Computed values

D019 WIr3 (space group P63/mmc), (10-11) surface, 12.9 Å film by DFT-PBEsol -> surface energy per unit area 3.7 J/m^2
Ti3Te (space group Pm-3n), neutral antisite tellurium on the titanium sublattice, 32-atom simulation cell, Ti-rich chemical potentials by r2SCAN+SOC -> E_form 2.1 eV